ωB97X-D3(BJ) predicts that the transition state of the gas-phase protolysis MoOF4 + CH3OH → MoO(CH3O)F3 + HF (singlet path) has a r(Mo–F) for the bond being broken of 2.20 Å, a Mayer bond order for the Mo-F bond being cleaved of 0.42, a r(H–O) for the bond being broken of 1.19 Å, a Mayer bond order for the H-O bond being cleaved of 0.48, a length of the developing molybdenum–oxygen bond of 2.03 Å and a Mayer bond order of the incipient Mo···O bond of 0.68.
r2SCAN-D4//PBE0-D3(BJ) gives the gas-phase reaction WO(OH)4 → WO(OH)3 + OH (remark: not checked against measurements) an enthalpy of bond dissociation at 298 K of 404.3 kJ mol⁻¹.
r2SCAN+rVV10 predicts that polar orthorhombic (Pca21) ZrO2 with Ce on 12.5% of the cation sites (zero stress, single Zr28Ce4O64 SQS, lowest-energy unconstrained switching path found, 32 f.u. reversed) has a V_TS per cation of 34.82 Å³ and a calculated bandgap energy (at the transition state) of 2.44 eV.
RPBE predicts that a 5-atom Cu cluster on Ru(0001), with a quarter layer of O in hcp hollows (2×2) (lowest form found, unreacted with the surface) (remark: the same calculation in r2SCAN+rVV10 missed its lab check; rests on an intact structure that is metastable against reacting with the surface) has a per-atom dissociation energy of the supported cluster into isolated adatoms of 0.21 eV, a detachment energy of one atom to an isolated adatom of 0.29 eV, an E_f/atom, referenced to the bulk metal of 0.51 eV, an average energy per atom needed to remove all atoms of the cluster from the surface to vacuum as free atoms of 2.52 eV and an energy to split into supported clusters of 3 and 2 atoms of 0.47 eV.